{"formula": "Nb2Sn", "sg": "I4/mmm", "xc": "PBEsol", "ΔHf [eV/atom]": -0.2}
{"formula": "Cr2Ru5Rh5", "sg": "Pmmm", "xc": "v2-sregTM", "calculated Eg [eV]": 0.0}
{"formula": "HfCr3CN3", "sg": "P4/mmm, no. 123", "xc": "PET-OMat-S (machine-learned potential)", "mean atomic volume [Å^3/atom]": 10}
{"formula": "Zr2FePd", "sg": "P4/mmm", "case": "spins parallel", "xc": "PBEsol", "mean atomic volume [Å^3/atom]": 17}
{"formula": "Co3FeTi4", "sg": "P4/mmm, no. 123", "xc": "PBEsol", "unit cell dimension a [Å]": 2.922, "c-axis length [Å]": 11.77, "mass density [g/cm^3]": 7.005, "avg. NN distance rNN [Å]": 2.535}
{"formula": "Ga5IrU", "sg": "P4/mmm, no. 123", "case": "under uniaxial strain of +1% in the [100] direction", "xc": "r2SCAN+SOC", "average DOS within approximately ±0.2 eV of the Fermi level [states/eV per atom]": 0.541}
{"formula": "FeRhPdGa", "sg": "F-43m", "xc": "OFR2", "mean atomic volume [Å^3/atom]": 14}
{"formula": "LaNiRuAl2", "sg": "P4/nmm", "xc": "PET-OMat-S (machine-learned potential)", "modulus of rigidity (Hill average) [GPa]": 25.14, "modulus of elasticity (Hill average) [GPa]": 69.14, "c11 [GPa]": 131.5, "c12 [GPa]": 65.32, "c13 [GPa]": 78.94, "c33 [GPa]": 122.0}